1. germanium (100) surface in the 2×1 reconstruction with one hydrogen atom at each end of every dimer, etch step (*Ge)2(*GeH)GeH + F2(g) → (*Ge)2(*GeH)GeF + HF(g) (F2 replacing H), 1.28 nm² cell: rev-vdW-DF2//r2SCAN+rVV10 (remark: not checked against measurements) overall reaction energy (isolated reactants to isolated products) -5.82 eV
2. the reaction Ni(Me-amd)2(g) + 4 SiH3Cl(g) → NiSi2(s) + 2 CH3NC(CH3)NCH2(g) + 2 SiCl2(g) + 7 H2(g), Me-amd: N,N'-dimethylacetamidinate: ωB97M(2) with measured sublimation enthalpies and rev-vdW-DF2's formation energy of the solid (remark: the same calculation in ωB97M-V missed its lab check) ΔrH(298 K) 3.78 eV
3. GaAs, complex of antisite gallium on the arsenic sublattice and antisite gallium on the arsenic sublattice (Ga(As)–Ga(As)), charge -1, spin 1/2, about C1 symmetry, nucleus: Ga with 4 Ga at 2.37 to 2.53 Å, part of the defect, 3.59 Å from the atom with the most spin: r2SCAN on HSE06 geometries (remark: sensitive to the k-mesh) integrated spin magnetization in the atom's Voronoi volume 0.009 electrons
4. α-cristobalite SiO2(101) with a single-silanol density of 4.9 nm⁻², band of the Si-O stretch of OH bonded to Si (mixed with the motion of the slab's own bonds; the lower in wavenumber of 2 such; 2 modes per cell) at the reacting site after the step O-H* + SiMe2(NMe2)2 → O-SiMe2(NMe2)* + HNMe2, 1.6 nm² cell: r2SCAN+rVV10 (remark: such values missed their lab check in r2SCAN+rVV10; the product may have lower forms) harmonic wavenumber of the lowest mode in the band 908 cm^-1, highest harmonic normal-mode frequency within the band 915 cm^-1, harmonic infrared absorption frequency for surface-normal polarisation 915 cm^-1, IR frequency in the harmonic approximation, with the E-field along the surface 910 cm^-1
5. transition state of the gas-phase protolysis Ru(CH3)Cp(CO)2 + CH3CH2OH → Ru(CH3CH2O)Cp(CO)2 + CH4, singlet path: ωB97X-D3(BJ) r(H–C) for the bond being formed 1.30 Å, Mayer bond order between the bond-forming H and C atoms 0.56
6. the reaction CHCHO* → HCO* + CH* on Ir(100): r2SCAN+rVV10//rev-vdW-DF2 (remark: not checked against measurements) reaction energy E_rxn, non-interacting separate adsorbates -0.67 eV
7. amorphous HfF4, ligand transfer F* + SOCl2 → Cl* + SOFCl, which hands Cl to a top Hf atom (originally bonded to 6 F), 1.39 nm² cell: rev-vdW-DF2//r2SCAN+rVV10 (remark: r2SCAN+rVV10 missed its lab check on barriers; a lower path may exist; one site of one small amorphous model; the barrier may be largely the molecule's release from another site) energy barrier from the adsorbed state 0.77 eV, energy of the transition state relative to the isolated reactants 0.00 eV, reverse barrier from the adsorbed products 0.11 eV, Ea,overall (largest rise from any state to a later one, incl. desorption) 1.01 eV
8. Si(001)-(2×1):H surface (termination intact outside the sites involved), band of the Si-B stretch of BH2 bonded to two Si (one mode per cell) at the reacting site after the step BH3(g) → BH2* + H* (at neighbouring atoms of two dimers in one row (bare Si and bare Si)), 2.4 nm² cell: r2SCAN+rVV10 (remark: the product may have lower forms) ω_harm 724 cm^-1, harmonic vibrational frequency upon H-to-D isotopic substitution 665 cm^-1